DFT results

## 4H-SiC, carbon-site nickel, 4H, [Ni_C(k)] = 1×10²⁰ cm⁻³, q = +2, Ni atom relaxed off-site, akin to an interstitial–vacancy complex, electron–phonon scattering not included, T = 300 K, BTE-RTA
PBEsol (partly with r²SCAN force constants) + T-matrix and Boltzmann transport results
remark: the same calculation in r2SCAN missed its lab check on dopants that give free carriers; the defect's scattering is probably a little low; from a small supercell, whose images affect the defect strongly
frequency up to which the spectral thermal conductivity integrates to 50% of κ_lat: 2.2 THz
phonon mean free path Λ corresponding to a normalized cumulative thermal conductivity of 50%: 1100 nm